1. amorphous InGaZnO4, O atom (neighbours Ga at 1.79 Å (which has 4 O), Zn at 1.90 Å (5 O), Zn at 2.05 Å (5 O)), defect-free, quenched sample 3, 1 eV broadening, energy scale calibrated to ZnO's measured peak: LAK with a full core hole on r²SCAN geometries (remark: not checked against measurements; a learned potential made the glass) O K-edge XAS peak cross-section (1st of 4 peaks) 0.88 Mb, maximum cross-section σ_max of O K-edge absorption peak 2 of 4 0.69 Mb, oxygen K-edge X-ray absorption cross section at peak 3 of 4 0.43 Mb, σ_abs at the 4th of 4 O K-edge maxima 0.47 Mb